Simulation summary

Formula; Symmetry; Case; Functional; Specific surface energy [J/m^2]
CaGe4O9; P321; (11-21)-oriented surface; DFT-r2SCAN; 0.75